Calculations on subsurface interstitial H under the Al/Rh-terminated RhAl(110) surface (the most weakly bound atom of an adsorbed layer of 10.6 H atoms/nm² (8 per cell), with the others left on the surface, most stable site up to 2.15 Å deep) with r²SCAN+rVV10 on rescaled rev-vdW-DF2 geometries (remark: the same calculation in rev-vdW-DF2 missed its lab check on pure metals) yield an E_rel with respect to H_ads of 1.19 eV. With r²SCAN+rVV10 on rescaled rev-vdW-DF2 geometries, we obtain for interstitial hydrogen just below the iridium (111) surface (H adlayer at 10.3 at./nm² (6 at./cell), most weakly held atom buried at its energetically preferred site 2.15–4.3 Å down, rest of the layer still on the surface) (remark: the same calculation in rev-vdW-DF2 missed its lab check on pure metals) an E_rel with respect to H_ads of 1.49 eV. Calculations on subsurface interstitial H under the Ru/Si-terminated CsCl-type RuSi(110) surface (H adlayer at 9.6 at./nm² (7 at./cell), most weakly held atom buried at its energetically preferred site 2.15–4.3 Å down, rest of the layer still on the surface) with r²SCAN+rVV10 on rescaled rev-vdW-DF2 geometries (remark: the same calculation in rev-vdW-DF2 missed its lab check on pure metals) yield an E_rel with respect to H_ads of 1.84 eV. Calculations on subsurface hydrogen occupying an interstitial position in Si-terminated C54-type TiSi2(111) (axes a < b < c, the most weakly bound atom of an adsorbed layer of 10.3 H atoms/nm² (7 per cell), with the others left on the surface, most stable site 2.15 to 4.3 Å deep) with r²SCAN+rVV10 on rescaled rev-vdW-DF2 geometries (remark: the same calculation in rev-vdW-DF2 missed its lab check on pure metals; the clean surface is partly reconstructed; the layer reconstructs the surface, and other reconstructions may be lower) yield an E_rel with respect to H_ads of 0.63 eV. With RPBE on rescaled rev-vdW-DF2 geometries, we obtain for an interstitial H atom just below the stepped (321) surface of molybdenum (H adlayer at 14.4 at./nm² (8 at./cell), most weakly held atom buried at its energetically preferred site 2.15–4.3 Å down, rest of the layer still on the surface) (remark: the same calculation in rev-vdW-DF2 missed its lab check on pure metals) an E_rel with respect to H_ads of 1.01 eV. With RPBE on rescaled rev-vdW-DF2 geometries, we obtain for subsurface hydrogen occupying an interstitial position in Si-terminated tetragonal WSi2(112) (least tightly bound of 8 adsorbed H per cell (9.7 per nm²), incorporated at its most favorable site up to 2.15 Å into the slab, with the others kept on the surface) (remark: the same calculation in rev-vdW-DF2 missed its lab check on pure metals) an E_rel with respect to H_ads of 1.19 eV. With RPBE on rescaled rev-vdW-DF2 geometries, we obtain for subsurface interstitial H under the Pt(111) surface (the most weakly bound atom of an adsorbed layer of 14.8 H atoms/nm² (7 per cell), with the others left on the surface, most stable site 2.15 to 4.3 Å deep) (remark: the same calculation in rev-vdW-DF2 missed its lab check on pure metals) an E_rel with respect to H_ads of 0.72 eV. Calculations on an interstitial H atom beneath the RuAl(100) surface with Al termination (H adlayer at 9.8 at./nm² (7 at./cell), most weakly held atom buried at its energetically preferred site 2.15–4.3 Å down, rest of the layer still on the surface) with rev-vdW-DF2 (remark: this method missed its lab check on pure metals) yield an E_rel with respect to H_ads of 0.71 eV. Calculations on interstitial hydrogen just below the tungsten (110) surface (least tightly bound of 9 adsorbed H per cell (15.8 per nm²), incorporated at its most favorable site up to 2.15 Å into the slab, with the others kept on the surface) with RPBE on rescaled rev-vdW-DF2 geometries (remark: the same calculation in rev-vdW-DF2 missed its lab check on pure metals; metastable, as a structure with another adatom moved lies lower) yield an E_rel with respect to H_ads of 1.17 eV. With rev-vdW-DF2, we obtain for H absorbed interstitially just beneath the IrAl(110) surface with Al/Ir termination (least tightly bound of 5 adsorbed H per cell (9.8 per nm²), incorporated at its most favorable site up to 2.15 Å into the slab, with the others kept on the surface) (remark: this method missed its lab check on pure metals) an E_rel with respect to H_ads of 1.23 eV. With r²SCAN+rVV10 on rescaled rev-vdW-DF2 geometries, we obtain for subsurface interstitial H under the Ni-terminated δ-Ni2Si(100) surface (axes b < a < c, 1.9 H atoms/nm², most stable site up to 2.15 Å deep) (remark: the same calculation in rev-vdW-DF2 missed its lab check on pure metals) an E_rel with respect to H_ads of 0.90 eV. With BEEF-vdW on rescaled rev-vdW-DF2 geometries, we obtain for subsurface hydrogen occupying an interstitial position in Si-terminated tetragonal MoSi2(112) (least tightly bound of 8 adsorbed H per cell (9.7 per nm²), incorporated at its most favorable site up to 2.15 Å into the slab, with the others kept on the surface) (remark: the same calculation in rev-vdW-DF2 missed its lab check on pure metals) an E_rel with respect to H_ads of 1.12 eV. With rev-vdW-DF2, we obtain for H absorbed interstitially just beneath the CoSi(100) surface with Co/Si termination (1.3 H atoms/nm², lowest-energy site within 2.15 Å below the surface) (remark: this method missed its lab check on pure metals) an E_rel with respect to H_ads of 0.84 eV. Calculations on interstitial hydrogen just below the copper (111) surface (H adlayer at 15.8 at./nm² (8 at./cell), most weakly held atom buried at its energetically preferred site 2.15–4.3 Å down, rest of the layer still on the surface) with RPBE on rescaled rev-vdW-DF2 geometries (remark: the same calculation in rev-vdW-DF2 missed its lab check on pure metals) yield an E_rel with respect to H_ads of 0.37 eV.